Relaxed structures from a DFT study of interstitial O near the interface of Al2SiO5 on GaN(0001)

They can include metastable forms and reference structures, such as a clean host or a free molecule. Learned potentials proposed many of the starting structures, and made any amorphous part.

A periodic cell (Al30Ga75H4N75O77Si15, charge +2, net moment 2 μB), relaxed in r2SCAN:
276
Lattice="11.4785 0 0 -0.4415 11.47 0 0.5053 -0.5656 23.5528" pbc="T T T"
N 3.568 0.916 0.038
N 0.978 10.14 0.04
N 0.442 1.681 0.059
N 2.668 3.967 0.067
N 8.057 5.559 0.094
N 10.272 7.838 0.054
N 7.204 8.632 0.059
N 9.366 10.874 0.085
N 1.877 7.049 0.262
Ga 8.435 0.723 0.522
Ga 5.36 1.503 0.524
Ga 10.636 3.011 0.627
Ga 7.537 3.736 0.554
Ga 4.479 4.512 0.59
Ga 9.86 6.004 0.618
Ga 6.708 6.84 0.62
Ga 3.797 7.578 0.587
Ga 5.836 9.877 0.565
Ga 2.794 10.558 0.602
Ga 2.225 2.177 0.683
Ga 8.906 9.086 0.719
Ga -0.356 11.409 0.718
Ga 1.348 5.124 0.757
Ga 0.415 8.485 0.798
N 8.456 0.684 2.497
N 5.374 1.446 2.498
N 7.575 3.744 2.521
N 5.824 9.878 2.538
N 2.276 2.192 2.61
N 10.669 2.988 2.582
N 4.478 4.51 2.562
N 9.816 6.043 2.579
N 6.702 6.821 2.583
O 3.624 7.568 2.608
N 8.935 9.099 2.639
N 2.738 10.603 2.566
N -0.357 11.381 2.636
N 1.416 5.272 2.657
N 0.54 8.353 2.675
Ga 6.706 0.198 3.194
Ga 3.626 0.933 3.217
Ga 8.891 2.469 3.186
Ga 5.821 3.224 3.182
Ga 8.037 5.521 3.195
Ga 5.007 6.221 3.242
Ga 7.146 8.602 3.226
Ga 9.338 10.899 3.244
Ga 0.505 1.709 3.259
Ga 2.747 3.969 3.256
Ga 11.097 4.753 3.264
Ga 1.8 7.038 3.292
Ga 10.223 7.81 3.288
Ga 4.093 9.438 3.253
Ga 0.987 10.153 3.3
N 6.707 0.18 5.143
N 8.912 2.464 5.135
N 5.82 3.234 5.13
N 8.035 5.527 5.144
N 3.618 0.927 5.164
N 0.525 1.697 5.198
N 2.736 3.982 5.187
N 11.127 4.759 5.188
N 4.934 6.292 5.152
N 1.867 7.064 5.195
N 10.254 7.826 5.21
N 7.147 8.596 5.167
N 4.061 9.348 5.165
N 0.98 10.129 5.221
N 9.356 10.889 5.18
Ga 8.474 0.691 5.811
Ga 5.382 1.456 5.796
Ga 2.295 2.199 5.84
Ga 10.672 2.97 5.814
Ga 7.589 3.736 5.783
Ga 4.502 4.499 5.811
Ga 1.419 5.26 5.828
Ga 9.8 6.033 5.814
Ga 6.71 6.804 5.798
Ga 3.637 7.568 5.835
Ga 8.913 9.105 5.827
Ga 5.83 9.869 5.824
Ga 11.556 -0.081 5.861
Ga 0.541 8.348 5.863
Ga 2.744 10.627 5.863
N 5.376 1.461 7.731
N 7.595 3.732 7.726
N 4.497 4.511 7.744
N 9.821 6.036 7.74
N 6.698 6.795 7.731
N 11.558 -0.097 7.811
N 8.491 0.684 7.751
N 2.296 2.199 7.793
N 10.689 2.972 7.75
N 1.427 5.274 7.758
N 3.639 7.564 7.76
N 0.563 8.356 7.798
N 8.922 9.091 7.766
N 5.816 9.864 7.761
N 2.745 10.614 7.806
Ga 8.042 5.529 8.333
Ga 6.711 0.196 8.358
Ga 3.639 0.925 8.428
Ga 0.515 1.695 8.418
Ga 8.928 2.471 8.391
Ga 5.821 3.244 8.379
Ga 2.743 4 8.411
Ga 11.14 4.754 8.379
Ga 4.94 6.281 8.422
Ga 1.883 7.055 8.415
Ga 10.267 7.821 8.389
Ga 7.149 8.576 8.386
Ga 9.34 10.864 8.446
Ga 4.061 9.327 8.463
Ga 0.984 10.139 8.495
N 8.067 5.545 10.25
N 6.71 0.218 10.273
N 8.943 2.484 10.343
N 5.815 3.261 10.316
N 11.158 4.747 10.318
N 1.895 7.049 10.336
N 10.308 7.807 10.318
N 7.139 8.562 10.316
N 3.643 0.919 10.382
N 0.502 1.688 10.372
N 2.734 4.001 10.369
N 4.936 6.26 10.367
N 4.059 9.299 10.414
N 9.307 10.845 10.416
N 0.982 10.171 10.495
Ga 5.41 1.46 10.944
Ga 2.288 2.2 10.895
Ga 7.596 3.791 10.87
Ga 9.826 6.034 10.871
Ga 6.713 6.774 10.911
Ga 5.843 9.878 10.909
Ga 8.439 0.703 10.967
Ga 10.693 2.998 10.992
Ga 4.5 4.506 11.037
Ga 1.422 5.294 10.963
Ga 0.583 8.322 10.955
Ga 8.906 9.008 11.025
Ga 11.485 -0.073 11.055
Ga 3.636 7.513 11.133
Ga 2.811 10.608 11.135
H 9.013 8.61 12.495
O 6.016 10.338 12.614
O 7.58 3.823 12.716
O 9.78 5.657 12.709
O 6.826 6.397 12.692
O 8.367 1.068 12.827
O 5.482 1.802 12.803
O 2.263 2.051 12.758
O 1.015 8.226 12.75
O 11.103 0.352 12.899
O 11.112 3.141 12.89
O 4.175 4.158 12.89
O 1.157 5.463 12.851
O 3.579 7.049 12.909
O 3.31 10.631 12.906
Al 7.141 2.245 13.412
Al 0.627 1.756 13.513
Al 11.127 4.818 13.493
Al 8.183 5.428 13.521
Al 3.897 2.244 13.572
Al 2.144 6.64 13.777
Al 9.527 0.164 13.872
O 8.166 10.075 14.005
Si 6.48 10.072 14.093
Si 0.595 8.847 14.185
Al 6.358 7.06 14.294
Si 4.296 4.775 14.418
Si 2.891 10.869 14.426
O 10.53 8.89 14.465
O 1.383 10.217 14.491
O 8.137 7.044 14.61
O 5.942 8.663 14.643
O 3.517 0.98 14.772
Al 8.871 8.624 14.836
O 8.719 4.511 14.925
O 5.537 5.638 14.86
O 2.89 5.397 15.047
O 7.208 2.384 15.082
O 4.196 3.251 15.089
O 1.185 7.543 15.06
O 6.535 -0.278 15.156
O 0.822 1.682 15.168
O 11.165 5.257 15.259
O 9.735 0.739 15.449
O 3.6 10.316 15.851
Si 9.742 4.79 16.064
Al 0.088 6.773 16.381
O 8.654 9.181 16.427
Al 3.86 2.224 16.564
Si 6.774 2.433 16.57
Al 5.243 11.019 16.643
Al 1.144 1.054 16.683
O 5.451 1.455 16.836
Al 2.558 4.783 16.809
O 0.783 10.753 16.936
Al 9.498 1.201 17.029
O 1.475 3.413 17.037
O 10.008 3.457 16.976
O 9.728 6.163 16.986
O 6.578 3.872 17.216
O 1.503 6.139 17.275
O 11.237 8.207 17.325
O 2.795 1.055 17.355
Al 2.69 10.711 17.394
O 7.841 1.618 17.561
O 3.912 3.816 17.603
O 4.034 6.817 17.567
O 6.554 10.087 17.745
O 6.777 6.846 17.751
Si 8.164 9.659 17.829
Al 11.506 3.254 17.891
Si 0.431 9.495 17.919
O 11.23 1.405 17.962
Al 2.478 7.372 18.128
O 2.068 9.108 18.086
O 9.38 -0.324 18.223
Al 8.476 6.776 18.249
O 4.253 10.808 18.214
Al 5.451 4.065 18.519
Si 5.367 6.972 18.489
O 8.493 8.467 18.876
Al 5.479 10.106 19.232
O 11.271 10.165 19.217
Al 10.744 0.093 19.282
O 8.781 5.366 19.333
Al 7.466 1.732 19.372
O 11.24 4.071 19.404
O 5.051 8.334 19.385
O 5.351 5.592 19.479
O 9.052 2.582 19.584
O 6.121 2.822 19.628
O 2.052 6.967 19.727
Si 9.63 4.128 19.807
O 7.079 0.056 19.91
O 10.638 0.88 20.918
Si 2.521 6.318 21.044
O 5.323 10.092 21.132
O 2.311 4.721 21.152
O 1.728 -0.378 21.33
O 1.356 2.574 21.313
O 11.553 5.973 21.29
O 9.338 7.367 21.339
O 2.917 9.021 21.311
O 7.541 1.858 21.382
O 4.544 2.586 21.43
O 9.962 3.817 21.427
Al 0.358 4.228 21.446
Al 5.703 5.861 21.405
O 4.068 6.646 21.422
O 6.351 7.493 21.377
Al 4.625 8.45 21.425
O 0.225 8.628 21.433
O 8.012 9.924 21.374
Al 9.345 2.108 21.535
Si 6.168 2.901 21.51
O 6.668 4.437 21.5
Si 6.728 10.881 21.493
Al 7.9 8.204 21.705
Al 0.792 0.984 21.755
Al 2.986 3.207 21.765
Si 10.844 7.303 21.817
Si 1.509 9.568 21.791
H 4.033 0.351 22.57
H 8.55 4.995 22.626
N 1.98 6.832 22.649
H 9.868 10.242 22.618
N 7.15 -0.329 23.295
N 9.417 1.922 23.438
N 6.27 2.697 23.435
N 11.678 4.19 23.484
N 5.477 5.707 23.54
N 4.607 8.741 23.499

A periodic cell (Al30Ga75H4N75O77Si15, charge +2, net moment 2 μB), relaxed in r2SCAN:
276
Lattice="11.4785 0 0 -0.4415 11.47 0 0.5053 -0.5656 23.5528" pbc="T T T"
N 3.565 0.948 0.028
N 0.403 1.651 0.046
N 7.264 8.663 0.024
N 0.978 10.144 0.042
N 2.566 3.866 0.09
N 8.044 5.565 0.09
N 10.266 7.855 0.064
N 9.368 10.895 0.062
N 5.017 6.648 0.379
Ga 8.452 0.743 0.497
Ga 5.393 1.434 0.491
Ga 3.459 7.745 0.545
Ga 10.653 3.019 0.632
Ga 7.547 3.735 0.564
Ga 4.358 4.147 0.624
Ga 1.382 5.282 0.623
Ga 9.874 6.002 0.604
Ga 5.855 9.854 0.558
Ga 2.78 10.61 0.593
Ga 2.146 2.126 0.704
Ga 6.897 6.95 0.727
Ga 0.545 8.35 0.665
Ga 8.954 9.13 0.721
Ga -0.362 11.38 0.72
N 8.461 0.694 2.479
N 5.381 1.442 2.475
N 7.582 3.753 2.524
N 4.477 4.49 2.528
N 5.837 9.874 2.53
N 2.269 2.184 2.623
N 10.678 2.99 2.583
N 1.429 5.308 2.576
N 9.821 6.049 2.564
N 6.747 6.84 2.637
O 3.571 7.606 2.586
N 0.56 8.345 2.595
N 8.942 9.114 2.637
N 2.742 10.619 2.556
N -0.357 11.382 2.635
Ga 6.715 0.2 3.184
Ga 3.628 0.938 3.217
Ga 8.902 2.474 3.183
Ga 5.832 3.217 3.182
Ga 2.714 3.986 3.225
Ga 11.126 4.766 3.224
Ga 8.064 5.516 3.221
Ga 4.993 6.241 3.166
Ga 10.254 7.825 3.247
Ga 4.094 9.448 3.24
Ga 9.343 10.911 3.244
Ga 0.501 1.704 3.27
Ga 1.784 7.046 3.289
Ga 7.167 8.631 3.26
Ga 0.985 10.131 3.261
N 6.712 0.187 5.135
N 8.915 2.469 5.131
N 5.822 3.238 5.122
N 4.931 6.298 5.097
N 3.623 0.934 5.162
N 0.526 1.7 5.203
N 2.732 3.992 5.16
N 11.138 4.767 5.161
N 8.044 5.528 5.157
N 1.865 7.069 5.19
N 10.264 7.835 5.183
N 7.153 8.608 5.185
N 4.066 9.356 5.154
N 0.981 10.128 5.195
N 9.358 10.896 5.179
Ga 8.478 0.697 5.811
Ga 5.384 1.46 5.795
Ga 2.298 2.209 5.831
Ga 10.677 2.983 5.805
Ga 7.592 3.738 5.785
Ga 4.499 4.512 5.785
Ga 1.42 5.268 5.823
Ga 9.816 6.044 5.801
Ga 6.704 6.806 5.78
Ga 3.64 7.571 5.814
Ga 8.927 9.109 5.825
Ga 5.829 9.88 5.825
Ga 11.563 -0.082 5.854
Ga 0.543 8.356 5.857
Ga 2.74 10.63 5.85
N 5.377 1.468 7.729
N 10.69 2.982 7.744
N 7.595 3.736 7.725
N 4.496 4.52 7.724
N 9.827 6.044 7.731
N 6.695 6.8 7.717
N 3.641 7.57 7.744
N 11.562 -0.092 7.807
N 8.492 0.691 7.75
N 2.299 2.208 7.785
N 1.429 5.281 7.752
N 0.564 8.363 7.794
N 8.928 9.096 7.764
N 5.817 9.874 7.76
N 2.743 10.619 7.797
Ga 8.045 5.538 8.322
Ga 6.712 0.204 8.361
Ga 3.637 0.93 8.424
Ga 0.516 1.702 8.412
Ga 8.931 2.478 8.39
Ga 5.817 3.254 8.373
Ga 2.746 4.008 8.406
Ga 11.144 4.762 8.378
Ga 4.94 6.286 8.416
Ga 1.885 7.062 8.409
Ga 10.271 7.827 8.391
Ga 7.15 8.581 8.377
Ga 9.344 10.871 8.445
Ga 4.061 9.333 8.454
Ga 0.985 10.145 8.497
N 8.069 5.552 10.241
N 6.708 0.227 10.276
N 8.945 2.492 10.343
N 5.811 3.27 10.311
N 11.162 4.755 10.319
N 1.895 7.058 10.334
N 10.308 7.815 10.321
N 7.14 8.568 10.307
N 3.639 0.924 10.38
N 0.501 1.695 10.368
N 2.735 4.008 10.366
N 4.935 6.267 10.363
N 4.059 9.306 10.404
N 9.308 10.854 10.414
N 0.98 10.176 10.5
Ga 5.404 1.47 10.941
Ga 2.285 2.207 10.896
Ga 7.595 3.798 10.862
Ga 9.826 6.04 10.87
Ga 6.714 6.78 10.904
Ga 5.843 9.883 10.904
Ga 8.44 0.711 10.969
Ga 10.695 3.006 10.994
Ga 4.498 4.514 11.043
Ga 1.427 5.303 10.968
Ga 0.583 8.327 10.965
Ga 8.904 9.017 11.023
Ga 11.484 -0.063 11.061
Ga 3.637 7.524 11.131
Ga 2.812 10.611 11.137
H 9.004 8.643 12.499
O 6.02 10.326 12.613
O 7.573 3.828 12.708
O 9.786 5.663 12.709
O 6.833 6.402 12.686
O 8.36 1.073 12.83
O 5.468 1.813 12.801
O 2.253 2.059 12.759
O 0.997 8.217 12.769
O 11.096 0.364 12.906
O 11.115 3.152 12.893
O 4.16 4.173 12.896
O 1.17 5.472 12.859
O 3.573 7.074 12.908
O 3.312 10.595 12.908
Al 7.129 2.251 13.405
Al 0.622 1.766 13.524
Al 11.137 4.829 13.497
Al 8.188 5.427 13.517
Al 3.884 2.249 13.585
Al 2.142 6.667 13.791
Al 9.518 0.174 13.886
O 8.15 10.088 14.031
Si 6.463 10.073 14.101
Si 0.574 8.852 14.199
Al 6.357 7.054 14.29
Si 4.281 4.785 14.427
Si 2.88 10.86 14.422
O 10.511 8.912 14.477
O 1.36 10.233 14.475
O 8.137 7.036 14.613
O 5.943 8.656 14.651
O 3.497 0.968 14.756
Al 8.854 8.628 14.847
O 8.739 4.482 14.902
O 5.545 5.626 14.856
O 7.188 2.367 15.077
O 4.153 3.262 15.098
O 2.913 5.468 15.075
O 1.162 7.556 15.088
O 6.488 -0.278 15.154
O 0.812 1.699 15.189
O 11.179 5.255 15.266
O 9.743 0.753 15.463
O 3.568 10.302 15.861
Si 9.756 4.769 16.044
Al 0.085 6.775 16.421
O 8.639 9.168 16.445
Al 1.095 0.924 16.642
Al 3.755 2.27 16.601
Si 6.735 2.419 16.559
Al 5.2 11.049 16.645
O 5.387 1.477 16.835
O 10.055 3.409 16.935
Al 2.663 4.942 16.894
O 0.764 10.654 16.925
Al 9.514 1.347 17.006
O 1.589 3.523 16.998
O 9.703 6.137 16.963
O 6.599 3.872 17.192
O 2.734 1.012 17.341
O 1.449 6.174 17.392
O 11.171 8.18 17.392
Al 2.663 10.662 17.413
O 7.819 1.616 17.549
O 3.944 3.815 17.64
O 3.897 6.675 17.607
O 6.716 6.817 17.669
O 6.54 10.115 17.744
Al 11.617 3.281 17.83
Si 8.153 9.687 17.835
O 11.273 1.417 17.939
Si 0.398 9.454 17.973
O 9.37 -0.3 18.227
Al 8.428 6.77 18.187
O 2.031 9.072 18.183
O 4.228 10.796 18.225
Si 5.309 6.93 18.41
Al 2.409 7.327 18.371
Al 5.481 4.014 18.499
O 8.42 8.449 18.866
Al 5.462 10.056 19.208
O 11.246 10.187 19.238
Al 10.736 0.129 19.263
O 11.275 4.142 19.32
O 8.77 5.361 19.275
O 5.007 8.282 19.299
Al 7.516 1.72 19.376
O 5.338 5.559 19.415
O 9.112 2.592 19.525
O 6.148 2.796 19.614
Si 9.672 4.148 19.731
O 7.1 0.056 19.95
O 2.104 6.945 19.986
O 10.639 0.901 20.909
O 5.359 10.002 21.082
Al 5.641 5.817 21.185
O 1.758 -0.352 21.312
O 7.611 1.938 21.345
O 1.367 2.564 21.279
O 2.318 4.72 21.311
O 9.399 7.254 21.305
O 8.043 9.832 21.337
O 4.587 2.664 21.437
O 10.026 3.881 21.363
O 6.736 4.47 21.427
Si 2.382 6.354 21.445
O 6.359 7.413 21.37
O 2.909 9.016 21.371
Al 9.39 2.164 21.522
Si 6.222 2.927 21.47
Al 0.42 4.239 21.483
O 0.363 6.075 21.489
O 4.043 6.675 21.503
Al 4.601 8.418 21.466
O 0.212 8.675 21.458
Si 6.764 10.787 21.464
Al 7.936 8.109 21.649
Al 0.789 0.987 21.742
Al 2.994 3.183 21.78
Si 1.511 9.605 21.81
Si 10.881 7.332 21.859
H 4.01 0.378 22.56
H 8.501 5.026 22.622
H 9.874 10.248 22.596
N 5.16 5.166 23.117
N 7.184 -0.366 23.248
N 9.431 1.951 23.427
N 6.316 2.632 23.412
N 2.298 6.527 23.4
N 11.67 4.18 23.482
N 4.611 8.817 23.494

A periodic cell (Al30Ga75H4N75O77Si15, charge -1, net moment 1 μB), relaxed in r2SCAN:
276
Lattice="11.4785 0 0 -0.4415 11.47 0 0.5053 -0.5656 23.5528" pbc="T T T"
N 3.59 0.939 0.04
N 10.263 7.849 0.039
N 7.229 8.631 0.045
N 1 10.161 0.02
N 0.47 1.679 0.074
N 2.696 3.991 0.09
N 8.094 5.56 0.089
N 9.386 10.881 0.086
Ga 3.577 7.489 0.153
Ga 8.462 0.733 0.507
Ga 5.382 1.527 0.506
Ga 7.573 3.748 0.565
Ga 4.488 4.594 0.608
Ga 9.899 6.013 0.625
Ga 6.701 6.837 0.608
Ga 0.583 8.339 0.593
Ga 5.828 9.835 0.567
Ga 2.817 10.558 0.588
Ga 2.247 2.224 0.693
Ga 10.704 3.038 0.664
Ga 1.505 5.385 0.734
Ga 8.939 9.082 0.72
Ga -0.322 11.39 0.722
O 2.932 6.524 1.547
N 8.48 0.676 2.489
N 5.401 1.444 2.491
N 7.597 3.733 2.535
N 0.591 8.302 2.549
N 5.873 9.903 2.532
N 2.292 2.186 2.622
N 10.662 2.938 2.609
N 4.521 4.486 2.588
N 9.816 6.026 2.589
N 6.723 6.802 2.574
N 8.956 9.083 2.642
N 2.766 10.63 2.556
N -0.331 11.357 2.643
N 1.309 5.171 2.72
Ga 6.733 0.198 3.177
Ga 3.64 0.937 3.202
Ga 8.9 2.449 3.186
Ga 5.833 3.221 3.184
Ga 2.733 3.993 3.225
Ga 8.044 5.526 3.188
Ga 1.908 6.987 3.202
N 3.743 7.657 3.219
Ga 10.301 7.798 3.225
Ga 7.157 8.582 3.208
Ga 1.02 10.077 3.23
Ga 9.361 10.881 3.225
Ga 0.529 1.688 3.255
Ga 11.075 4.712 3.28
Ga 4.989 6.247 3.256
Ga 4.131 9.47 3.262
N 6.731 0.175 5.146
N 8.92 2.448 5.15
N 5.842 3.207 5.149
N 3.63 0.928 5.17
N 0.538 1.68 5.21
N 2.752 3.971 5.196
N 11.111 4.728 5.226
N 8.052 5.515 5.157
N 4.993 6.235 5.23
N 1.834 7.03 5.224
N 10.271 7.818 5.183
N 7.159 8.582 5.17
N 4.093 9.406 5.236
N 0.995 10.102 5.189
N 9.368 10.879 5.178
Ga 3.639 7.553 5.738
Ga 11.58 -0.109 5.831
Ga 8.489 0.678 5.805
Ga 5.395 1.438 5.791
Ga 2.31 2.2 5.827
Ga 10.68 2.95 5.816
Ga 7.601 3.728 5.779
Ga 4.516 4.477 5.816
Ga 1.418 5.252 5.806
Ga 9.814 6.03 5.799
Ga 6.727 6.788 5.807
Ga 0.56 8.319 5.839
Ga 8.932 9.085 5.796
Ga 5.855 9.866 5.829
Ga 2.745 10.628 5.854
N 5.384 1.447 7.745
N 7.605 3.723 7.741
N 9.831 6.033 7.747
N 3.649 7.554 7.732
N 11.568 -0.11 7.806
N 8.501 0.675 7.76
N 2.304 2.188 7.804
N 10.696 2.957 7.768
N 4.505 4.489 7.768
N 1.434 5.255 7.769
N 6.719 6.792 7.757
N 0.567 8.352 7.803
N 8.936 9.084 7.759
N 5.842 9.86 7.78
N 2.742 10.611 7.818
Ga 8.056 5.523 8.331
Ga 6.721 0.188 8.362
Ga 3.643 0.914 8.429
Ga 0.524 1.679 8.409
Ga 8.935 2.461 8.389
Ga 5.827 3.233 8.38
Ga 2.75 3.991 8.408
Ga 11.152 4.747 8.368
Ga 4.942 6.276 8.396
Ga 1.899 7.046 8.38
Ga 10.278 7.816 8.379
Ga 7.167 8.571 8.385
Ga 4.07 9.309 8.421
Ga 9.352 10.854 8.435
Ga 0.988 10.126 8.488
N 6.713 0.22 10.285
N 5.819 3.252 10.329
N 11.166 4.745 10.326
N 8.076 5.538 10.258
N 1.902 7.044 10.326
N 10.309 7.805 10.321
N 7.15 8.56 10.324
N 3.641 0.907 10.401
N 0.504 1.679 10.378
N 8.948 2.479 10.352
N 2.742 3.993 10.38
N 4.941 6.251 10.366
N 4.072 9.288 10.383
N 9.311 10.845 10.423
N 0.98 10.161 10.509
Ga 2.288 2.196 10.897
Ga 7.601 3.784 10.864
Ga 9.833 6.032 10.866
Ga 6.716 6.769 10.9
Ga 0.589 8.308 10.947
Ga 5.844 9.872 10.898
Ga 8.441 0.703 10.975
Ga 5.405 1.456 10.952
Ga 10.699 2.996 10.986
Ga 4.503 4.5 11.045
Ga 1.435 5.292 10.96
Ga 8.913 9.007 11.028
Ga 11.488 -0.076 11.065
Ga 3.644 7.514 11.115
Ga 2.82 10.58 11.12
H 9.019 8.633 12.505
O 6.008 10.333 12.609
O 7.573 3.831 12.713
O 9.793 5.676 12.717
O 6.836 6.41 12.692
O 8.346 1.085 12.843
O 5.454 1.812 12.812
O 2.232 2.096 12.761
O 0.977 8.169 12.761
O 11.087 0.371 12.918
O 11.095 3.154 12.896
O 4.17 4.162 12.92
O 1.19 5.449 12.867
O 3.577 7.076 12.9
O 3.318 10.438 12.887
Al 7.11 2.262 13.414
Al 0.614 1.779 13.522
Al 11.144 4.831 13.49
Al 8.188 5.434 13.512
Al 3.866 2.245 13.61
Al 2.151 6.664 13.785
Al 9.505 0.188 13.895
O 8.139 10.099 14.009
Si 6.453 10.084 14.097
Si 0.559 8.823 14.182
Al 6.355 7.053 14.297
Si 4.282 4.771 14.448
O 1.339 10.209 14.432
Si 2.878 10.8 14.377
O 10.499 8.895 14.46
O 3.458 0.898 14.649
O 8.132 7.049 14.625
O 5.945 8.661 14.646
Al 8.842 8.645 14.845
O 8.729 4.495 14.897
O 5.561 5.608 14.858
O 6.475 -0.26 15.144
O 7.11 2.416 15.081
O 4.088 3.259 15.14
O 2.95 5.517 15.095
O 1.155 7.544 15.084
O 0.786 1.735 15.194
O 11.188 5.243 15.264
O 9.725 0.762 15.473
O 3.561 10.283 15.837
Si 9.757 4.759 16.035
Al 0.091 6.754 16.431
O 8.657 9.269 16.41
Al 5.623 -0.356 16.64
Al 1.064 0.839 16.58
Si 6.674 2.456 16.575
O 5.305 1.537 16.831
Al 3.629 2.413 16.754
O 10.103 3.36 16.835
O 0.758 10.593 16.858
Al 9.494 1.389 17.016
O 1.774 3.514 16.961
Al 2.78 5.044 16.951
O 9.71 6.119 16.962
O 6.607 3.912 17.213
O 2.692 0.99 17.306
O 1.477 6.19 17.386
O 11.17 8.158 17.395
Al 2.667 10.656 17.385
O 7.771 1.616 17.514
Al 11.711 3.249 17.695
O 4.009 3.905 17.746
O 3.917 6.646 17.665
O 6.735 6.827 17.716
O 6.543 10.15 17.73
Si 8.16 9.728 17.82
O 11.316 1.402 17.884
Si 0.394 9.441 17.957
O 9.371 -0.254 18.233
Al 8.45 6.757 18.247
O 2.035 9.082 18.162
O 4.224 10.828 18.202
Al 2.423 7.353 18.384
Si 5.342 6.933 18.501
Al 5.566 4.085 18.594
O 8.458 8.477 18.812
O 11.299 4.111 19.13
Al 5.471 10.113 19.206
O 11.246 10.207 19.195
Al 10.753 0.163 19.263
O 8.832 5.327 19.281
O 4.982 8.34 19.268
Al 7.539 1.738 19.376
O 9.151 2.558 19.43
O 5.414 5.608 19.517
O 6.183 2.798 19.615
Si 9.764 4.099 19.676
O 7.094 0.085 19.929
O 2.034 6.986 19.971
O 10.678 0.906 20.911
O 5.353 10.069 21.071
O 2.315 4.743 21.22
O 1.721 -0.365 21.289
O 7.655 1.942 21.344
O 1.412 2.584 21.332
O 10.123 3.78 21.296
O 11.587 5.974 21.335
O 9.36 7.378 21.276
O 6.37 7.532 21.296
O 2.938 9.085 21.295
O 8.043 9.911 21.345
O 4.613 2.684 21.412
O 6.782 4.465 21.418
Al 5.75 5.874 21.443
Si 2.427 6.373 21.384
O 4.083 6.689 21.422
Al 4.618 8.469 21.431
O 0.243 8.633 21.436
Si 6.25 2.95 21.53
Si 6.754 10.854 21.481
Al 9.43 2.132 21.559
Al 0.457 4.258 21.613
Al 7.921 8.195 21.704
Al 0.832 1.005 21.774
Al 3.041 3.252 21.802
Si 10.85 7.306 21.823
Si 1.522 9.593 21.793
H 4.045 0.374 22.572
H 8.562 4.996 22.621
H 9.9 10.237 22.619
N 2.179 6.635 23.084
N 7.169 -0.321 23.262
N 9.472 1.944 23.448
N 6.312 2.728 23.424
N 5.552 5.719 23.399
N 11.743 4.209 23.549
N 4.619 8.743 23.462
